Simulation summary

| Compound | Symmetry | Case | Functional | Result | expt. |
|---|---|---|---|---|---|
| RuPdGe2 | No. 123 | - | DFT (LDA) | electronic DOS in a window of about ±0.2 eV centered on the Fermi energy 0.495 states/eV per atom; mean magnitude of the group velocity on the Fermi surface 5.063 10⁵ m/s | - |
| As2Se3 | No. 12 | uniaxial strain ε = -1% along [010] | rVV10 | calculated VBM–CBM gap 0.49 eV | unstrained As2Se3 (amorphous): optical gap = 1.7 eV (optical absorption edge) |